Calculated properties

| Formula | Space group | Method | Result |
|---|---|---|---|
| Ca6Al7O16F | I-42d | r²SCAN | DOS effective mass md* of the conduction band 0.56 m0; effective density of states in the conduction band at 300 K 1e+19 cm⁻³; CB1–CB2 separation 1.15 eV; mh 8.6 m0; hole density-of-states effective mass 9.2 m0; NV (300 K) 7e+20 cm⁻³ |
| BiInWO6 | P-31c | r²SCAN | DOS effective mass md* of the conduction band 1.4 m0; effective density of states in the conduction band at 300 K 4e+19 cm⁻³; CB1–CB2 separation 0.66 eV; mh 0.57 m0; hole density-of-states effective mass 0.55 m0; NV (300 K) 1e+19 cm⁻³ |
| C12H24S4 | P21 | r2SCAN+rVV10 | DOS effective mass md* of the conduction band 10 m0; effective density of states in the conduction band at 300 K 8.2e+20 cm⁻³; CB1–CB2 separation 0.00 eV; mh 11 m0; hole density-of-states effective mass 11 m0; NV (300 K) 9.3e+20 cm⁻³ |
| FrY2F7 | Cmmm | r²SCAN | DOS effective mass md* of the conduction band 0.52 m0; effective density of states in the conduction band at 300 K 9.5e+18 cm⁻³; CB1–CB2 separation 0.96 eV; mh 4.0 m0; hole density-of-states effective mass 6.6 m0; NV (300 K) 4.3e+20 cm⁻³ |
| Cs5GaBr6 | C2/m | r2SCAN+rVV10 | DOS effective mass md* of the conduction band 2.5 m0; effective density of states in the conduction band at 300 K 9.9e+19 cm⁻³; CB1–CB2 separation 0.16 eV; mh 8.5 m0; hole density-of-states effective mass 10 m0; NV (300 K) 8e+20 cm⁻³ |
| EuCl3·6H2O | P2/c | r2SCAN+rVV10 | DOS effective mass md* of the conduction band 18 m0; effective density of states in the conduction band at 300 K 1.9e+21 cm⁻³; energy distance to the next-lowest conduction band with the same spin orientation 0.00 eV; energy separation to the opposite-spin conduction band minimum 3.85 eV; mh 9.6 m0; hole density-of-states effective mass 9.9 m0 |
| cesium tetrabromocuprate | Pnma | r2SCAN+rVV10 | DOS effective mass md* of the conduction band 11 m0; effective density of states in the conduction band at 300 K 8.6e+20 cm⁻³; energy distance to the next-lowest conduction band with the same spin orientation 0.00 eV; mh 2.0 m0; hole density-of-states effective mass 3.3 m0; NV (300 K) 1.5e+20 cm⁻³ |
| FeSn3Se | Pm-3m | r²SCAN | DOS effective mass md* of the conduction band 0.92 m0; effective density of states in the conduction band at 300 K 2.2e+19 cm⁻³; CB1–CB2 separation 0.42 eV; mh 0.69 m0; hole density-of-states effective mass 1.4 m0; NV (300 K) 4.1e+19 cm⁻³ |
| SrGaO(BO3) | Pccn | r²SCAN | DOS effective mass md* of the conduction band 0.52 m0; effective density of states in the conduction band at 300 K 9.4e+18 cm⁻³; CB1–CB2 separation 0.43 eV; mh 5.9 m0; hole density-of-states effective mass 6.9 m0; NV (300 K) 4.5e+20 cm⁻³ |
| Ba3PbZr2O9 | P-3m1 | r²SCAN | DOS effective mass md* of the conduction band 1.1 m0; effective density of states in the conduction band at 300 K 2.9e+19 cm⁻³; CB1–CB2 separation 1.79 eV; mh 2.1 m0; hole density-of-states effective mass 6.8 m0; NV (300 K) 4.5e+20 cm⁻³ |
| palladium dioxide | P63mc | r2SCAN+rVV10 | DOS effective mass md* of the conduction band 2.8 m0; effective density of states in the conduction band at 300 K 1.2e+20 cm⁻³; CB1–CB2 separation 0.67 eV; mh 4.2 m0; hole density-of-states effective mass 14 m0; NV (300 K) 1.3e+21 cm⁻³ |
| GaMo4Te8 | F-43m | r2SCAN+rVV10 | DOS effective mass md* of the conduction band 5.8 m0; effective density of states in the conduction band at 300 K 3.5e+20 cm⁻³; energy distance to the next-lowest conduction band with the same spin orientation 0.60 eV; energy separation to the opposite-spin conduction band minimum 0.60 eV; mh 3.4 m0; hole density-of-states effective mass 4.0 m0 |
| C26H32B2N2P2 | P-1 | r2SCAN+rVV10 | DOS effective mass md* of the conduction band 3.3 m0; effective density of states in the conduction band at 300 K 1.5e+20 cm⁻³; CB1–CB2 separation 0.06 eV; mh 15 m0; hole density-of-states effective mass 9.2 m0; NV (300 K) 7e+20 cm⁻³ |
| Cs2InPu3O12 | R-3m | r²SCAN | DOS effective mass md* of the conduction band 1.8 m0; effective density of states in the conduction band at 300 K 6.1e+19 cm⁻³; energy distance to the next-lowest conduction band with the same spin orientation 0.00 eV; energy separation to the opposite-spin conduction band minimum 0.50 eV; mh 7.3 m0; hole density-of-states effective mass 5.8 m0 |
| InRuSbO6 | P42nm | r²SCAN | DOS effective mass md* of the conduction band 9.5 m0; effective density of states in the conduction band at 300 K 7.3e+20 cm⁻³; energy distance to the next-lowest conduction band with the same spin orientation 0.00 eV; mh 2.8 m0; hole density-of-states effective mass 7.5 m0; NV (300 K) 5.2e+20 cm⁻³ |
| Ca2InRuO6 | P21/c | r²SCAN | DOS effective mass md* of the conduction band 1.7 m0; effective density of states in the conduction band at 300 K 5.7e+19 cm⁻³; energy distance to the next-lowest conduction band with the same spin orientation 0.04 eV; mh 2.7 m0; hole density-of-states effective mass 2.5 m0; NV (300 K) 1e+20 cm⁻³ |
| Ba4Co6F19 | C2 | r2SCAN+U | DOS effective mass md* of the conduction band 30 m0; effective density of states in the conduction band at 300 K 4.2e+21 cm⁻³; energy distance to the next-lowest conduction band with the same spin orientation 0.01 eV; energy separation to the opposite-spin conduction band minimum 0.02 eV; hole density-of-states effective mass 18 m0; NV (300 K) 2e+21 cm⁻³ |
| BiBS3O12 | C2/c | r²SCAN | DOS effective mass md* of the conduction band 7.1 m0; effective density of states in the conduction band at 300 K 4.7e+20 cm⁻³; CB1–CB2 separation 0.00 eV; mh 27 m0; hole density-of-states effective mass 14 m0; NV (300 K) 1.4e+21 cm⁻³ |
| CoV3O8 | P1 | r2SCAN+U | DOS effective mass md* of the conduction band 7.2 m0; effective density of states in the conduction band at 300 K 4.9e+20 cm⁻³; energy distance to the next-lowest conduction band with the same spin orientation 0.15 eV; mh 6.3 m0; hole density-of-states effective mass 7.0 m0; NV (300 K) 4.7e+20 cm⁻³ |
| LiAc2BiO6 | P21/c | r²SCAN | DOS effective mass md* of the conduction band 0.78 m0; effective density of states in the conduction band at 300 K 1.7e+19 cm⁻³; CB1–CB2 separation 0.73 eV; mh 1.9 m0; hole density-of-states effective mass 1.8 m0; NV (300 K) 6e+19 cm⁻³ |
| CsNa2CrS4 | I-42m | r2SCAN+rVV10 | DOS effective mass md* of the conduction band 1.7 m0; effective density of states in the conduction band at 300 K 5.6e+19 cm⁻³; energy distance to the next-lowest conduction band with the same spin orientation 0.88 eV; mh 4.2 m0; hole density-of-states effective mass 4.7 m0; NV (300 K) 2.5e+20 cm⁻³ |
| alpha-barium hexafluorozirconate | - | r²SCAN | DOS effective mass md* of the conduction band 6.6 m0; effective density of states in the conduction band at 300 K 4.2e+20 cm⁻³; CB1–CB2 separation 0.00 eV; mh 11 m0; hole density-of-states effective mass 11 m0; NV (300 K) 8.6e+20 cm⁻³ |
| CsVPS5 | P-1 | r2SCAN+rVV10 | DOS effective mass md* of the conduction band 5.6 m0; effective density of states in the conduction band at 300 K 3.3e+20 cm⁻³; energy distance to the next-lowest conduction band with the same spin orientation 0.24 eV; energy separation to the opposite-spin conduction band minimum 0.76 eV; mh 3.1 m0; hole density-of-states effective mass 3.1 m0 |
| FrGaSeS | P-1 | r2SCAN+rVV10 | DOS effective mass md* of the conduction band 1.6 m0; effective density of states in the conduction band at 300 K 5.3e+19 cm⁻³; CB1–CB2 separation 0.31 eV; mh 1.9 m0; hole density-of-states effective mass 3.7 m0; NV (300 K) 1.8e+20 cm⁻³ |